ωB97M-V/SMD//B3LYP-D4 run on the aqueous oxidation of the Si-Ge bond of Si(OH)3-GeH3 (a cluster model of SiGe) by H2O2 with HF, 3 further explicit waters, etchant at 1 mol/L, its parts already together, multistep oxidation (remark: this method missed its lab check) finished: Gibbs energy of the reactant complex relative to the separated reactants (25 °C) = 13.3 kJ/mol, Gibbs energy of the intermediate relative to the separated reactants (adduct, 25 °C) = 69.5 kJ/mol, Gibbs energy of the second transition state relative to the separated reactants (Ge-O forms, Si-Ge breaks, O-O breaks and 3 H transfers, 25 °C) = 101.5 kJ/mol, Gibbs energy of the product complex relative to the separated reactants (25 °C) = -482.4 kJ/mol
r2SCAN-D4/SMD//B3LYP-D4 run on Ga-N hydrolysis step in acidic wet etching of GaN (modeled by the GaF2(H2O)-NHGa(OH)2(H2O) cluster) with aqueous H3O⁺, hydrolysis reaction, 3 additional explicit waters, etchant concentration 1 mol/L (remark: this method missed its lab check; includes the metal's uptake of water; the metal may hold too few waters; forms with a further bridge, which can be much lower, were left out) finished: Gibbs energy of the reactant complex relative to the separated reactants (25 °C) = -35.1 kJ/mol, Gibbs energy of the transition state relative to the separated reactants (Ga-N breaks and H transfer, 25 °C) = 42.2 kJ/mol, Gibbs energy of the product complex relative to the separated reactants (25 °C) = -60.3 kJ/mol
PBE0-D3(BJ)/SMD//B3LYP-D4 run on acetic acid-assisted hydrolysis of the Si-N bond of Si(NH2)3-N(SiH3)2 (a cluster model of silicon nitride) in aqueous solution, microsolvated by 3 extra waters, 1 mol/L etchant, associative route (remark: this method missed its lab check) finished: Gibbs energy of the reactant complex relative to the separated reactants (25 °C) = -6.5 kJ/mol, Gibbs energy of the first intermediate relative to the separated reactants (adduct, 25 °C) = -2.9 kJ/mol, Gibbs energy of the second intermediate relative to the separated reactants (adduct, 25 °C) = -5.8 kJ/mol, Gibbs energy of the third transition state relative to the separated reactants (H transfer, 25 °C) = 6.1 kJ/mol, Gibbs energy of the third intermediate relative to the separated reactants (adduct, 25 °C) = 2.2 kJ/mol, Gibbs energy of the fourth transition state relative to the separated reactants (Si-N breaks, 25 °C) = 7.3 kJ/mol
LC-ωPBE-D3(BJ)/SMD//B3LYP-D4 run on aqueous cleavage of the Si-N bond of SiCl(OH)2-NHSiH3 (a cluster model of nitride with leftover Cl) by HO2⁻ (keeping its O-O bond), microsolvated by 3 extra waters, 1 mol/L etchant, associative route (remark: this method missed its lab check) finished: Gibbs energy of the reactant complex relative to the separated reactants (25 °C) = -25.0 kJ/mol, Gibbs energy of the first transition state relative to the separated reactants (Si-O forms, 25 °C) = 22.8 kJ/mol, Gibbs energy of the first intermediate relative to the separated reactants (adduct, 25 °C) = -25.6 kJ/mol, Gibbs energy of the second transition state relative to the separated reactants (H transfer, 25 °C) = 28.9 kJ/mol, Gibbs energy of the second intermediate relative to the separated reactants (adduct, 25 °C) = 2.9 kJ/mol, Gibbs energy of the third transition state relative to the separated reactants (H transfer, 25 °C) = 22.9 kJ/mol
LC-ωPBE-D3(BJ)/SMD//B3LYP-D4 run on H3PO4-mediated Sn–O bond scission in the SnO2 model cluster Sn(OH)3-OSn(OH)3 in water, 2 extra explicit H2O, [etchant] = 1 M, incoming ligand coordinates to the metal first (remark: this method missed its lab check; includes the metal's uptake of water; the metal may hold too few waters; forms with a further bridge, which can be much lower, were left out) finished: Gibbs energy of the reactant complex relative to the separated reactants (25 °C) = -62.2 kJ/mol, Gibbs energy of the first transition state relative to the separated reactants (Sn-O forms and H transfer, 25 °C) = -49.0 kJ/mol, Gibbs energy of the first intermediate relative to the separated reactants (with the bond whole and a new group other than water on the metal, 25 °C) = -101.8 kJ/mol, Gibbs energy of the second intermediate relative to the separated reactants (with the bond whole and a new group other than water on the metal, 25 °C) = -117.6 kJ/mol, Gibbs energy of the product complex relative to the separated reactants (25 °C) = -69.3 kJ/mol
LC-ωPBE-D3(BJ)/SMD//B3LYP-D4 run on aqueous cleavage of the Ge-O bond of Ge(GeH3)3-OGeH3 (a cluster model of germanium's native oxide) by acid hydrolysis with H3O⁺, microsolvated by 3 extra waters, 1 mol/L etchant, associative route (remark: this method missed its lab check) finished: Gibbs energy of the reactant complex relative to the separated reactants (25 °C) = 14.2 kJ/mol, Gibbs energy of the intermediate relative to the separated reactants (adduct, 25 °C) = 24.2 kJ/mol, Gibbs energy of the second transition state relative to the separated reactants (Ge-O breaks and H transfer, 25 °C) = 20.2 kJ/mol, Gibbs energy of the product complex relative to the separated reactants (25 °C) = 18.3 kJ/mol
ωB97M-V/SMD//B3LYP-D4 run on solution-phase oxidation by ClO⁻ of the Ge–Si linkage in Ge(SiH3)3–SiH3 (a cluster mimicking SiGe, with water as solvent), microsolvated by 3 additional H2O, c(etchant) = 1 mol/L, oxidation in multiple steps (remark: this method missed its lab check) finished: Gibbs energy of the reactant complex relative to the separated reactants (25 °C) = 37.9 kJ/mol, Gibbs energy of the first transition state relative to the separated reactants (Si-O forms, 25 °C) = 45.4 kJ/mol, Gibbs energy of the intermediate relative to the separated reactants (with the bond whole, 25 °C) = 41.2 kJ/mol, Gibbs energy of the second transition state relative to the separated reactants (Ge-O forms, Ge-Si breaks and O-Cl breaks, 25 °C) = 51.6 kJ/mol, Gibbs energy of the product complex relative to the separated reactants (25 °C) = -359.5 kJ/mol
r2SCAN-D4/SMD//B3LYP-D4 run on H3PO4-mediated W–O bond scission in the WO3 model cluster WO2(OH)-OWO2OH in water, explicit solvation +1 H₂O, etchant 1 mol·L⁻¹, initial binding of the incoming group at the metal (remark: this method missed its lab check; includes the metal's uptake of water; the metal may hold too few waters; forms with a further bridge, which can be much lower, were left out) finished: Gibbs energy of the reactant complex relative to the separated reactants (25 °C) = -20.9 kJ/mol, Gibbs energy of the first transition state relative to the separated reactants (W-O forms, 25 °C) = -19.3 kJ/mol, Gibbs energy of the first intermediate relative to the separated reactants (with the bond whole and a new group other than water on the metal, 25 °C) = -38.7 kJ/mol, Gibbs energy of the second transition state relative to the separated reactants (W-O forms, 25 °C) = -19.3 kJ/mol, Gibbs energy of the second intermediate relative to the separated reactants (with the bond whole and a new group other than water on the metal, 25 °C) = -24.8 kJ/mol, Gibbs energy of the third transition state relative to the separated reactants (W-O breaks, 25 °C) = -3.2 kJ/mol
ωB97M-V/C-PCM//B3LYP-D4 run on Sn-O scission by HO2⁻(aq) (no O-O scission in the anion, SnO2 modeled as the cluster Sn(OH)3-OSn(OH)3), 3 extra explicit H2O, [etchant] = 1 M, incoming ligand coordinates to the metal first (remark: this method missed its lab check; includes the metal's uptake of water; the metal may hold too few waters; forms with a further bridge, which can be much lower, were left out) finished: Gibbs energy of the reactant complex relative to the separated reactants (25 °C) = -147.5 kJ/mol, Gibbs energy of the first transition state relative to the separated reactants (Sn-O forms, 25 °C) = -143.4 kJ/mol, Gibbs energy of the first intermediate relative to the separated reactants (with the bond whole and a new group other than water on the metal, 25 °C) = -170.3 kJ/mol
ωB97M-V/SMD//B3LYP-D4 run on aqueous acid hydrolysis with H3O⁺ of the Zr–O bond of Zr(OSiH3)2(OH)–OSiH3 (cluster model of Zr silicate), hydrolysis reaction, 3 additional explicit waters, etchant concentration 1 mol/L (remark: this method missed its lab check; includes the metal's uptake of water; the metal may hold too few waters; forms with a further bridge, which can be much lower, were left out) finished: Gibbs energy of the reactant complex relative to the separated reactants (25 °C) = -51.7 kJ/mol, Gibbs energy of the transition state relative to the separated reactants (Zr-O breaks, 25 °C) = -5.4 kJ/mol, Gibbs energy of the product complex relative to the separated reactants (25 °C) = -18.8 kJ/mol
ωB97M-V/C-PCM//B3LYP-D4 run on the aqueous cleavage of the In-N bond of In(NH2)2(NH3)-NHIn(NH2)2(NH3) (a cluster model of InN) by OH⁻, 3 further explicit waters, etchant at 1 mol/L, hydrolysis (remark: this method missed its lab check; includes the metal's uptake of water; the metal may hold too few waters; forms with a further bridge, which can be much lower, were left out) finished: Gibbs energy of the reactant complex relative to the separated reactants (25 °C) = -82.9 kJ/mol, Gibbs energy of the transition state relative to the separated reactants (In-N breaks, 25 °C) = -41.6 kJ/mol, Gibbs energy of the product complex relative to the separated reactants (25 °C) = -79.2 kJ/mol
ωB97M-V/C-PCM//B3LYP-D4 run on Si-H bond breaking of SiH(GeH3)2-H, modeling SiGe, through acid hydrolysis with H3O⁺ in aqueous medium, with 3 extra water molecules treated explicitly, 1 mol L⁻¹ etchant, direct pathway involving no adduct (remark: this method missed its lab check; probably too high, as the hydronium must stay beside the bond) finished: Gibbs energy of the reactant complex relative to the separated reactants (25 °C) = 54.0 kJ/mol, Gibbs energy of the transition state relative to the separated reactants (Si-O forms, Si-H breaks and 3 H transfers, 25 °C) = 151.7 kJ/mol, Gibbs energy of the product complex relative to the separated reactants (25 °C) = 1.0 kJ/mol